Formula	Symmetry	Functional	Calculated electronic band gap [eV]
TaS₂Br₂	Fddd, orthorhombic	HSE06 hybrid DFT	2.5
Mg15ZnS16	Im-3m	DD-r2SCANH with spin-orbit coupling	3.8
TlZn₃RhSe₅	P3m1, trigonal	HSE06 hybrid DFT	1.6
CaMg₂AsP	P2₁/m, monoclinic	HSE06 hybrid DFT	2.0